First-principles data

We ran r²SCAN shifted to the HSE06 gap on monoclinic Nd2Ti2O7 in P2_1, No. 4 (remark: 4f levels left out) and found that its photon energy at which the direct absorption coefficient reaches 1 μm⁻¹ is 4.66 eV, its calculated E_onset − E_g is 0.11 eV, its photon energy at which the direct absorption coefficient reaches 10 μm⁻¹ is 5.08 eV, its direct absorption coefficient at 589 nm is 0.00 per μm and its ideal solar cell efficiency for a 0.5 μm thick absorber with direct absorption only is 0.0 %.